First-principles data

Compound	Case	Theory	Remark	Saddle-point energy relative to the isolated reactants [eV]	Reaction barrier from the adsorbed state [eV]
amorphous SiO2 with 4.1 OH per nm²	reaction O-[C2H6ClSi]* + MoCl5 → O-MoCl4* + [C2H6ClSi]Cl at a full inhibitor layer of dichlorodimethylsilane (bound by SiMe2Cl2 + H* → SiC2H6Cl* + HCl; 2.8 per nm²), 1.45 nm² cell	HSE06-D3(BJ)//r2SCAN+rVV10	not checked against measurements; an unconfirmed saddle; one patch of a glass that a learned potential made; the slab has a lower form	2.00	2.66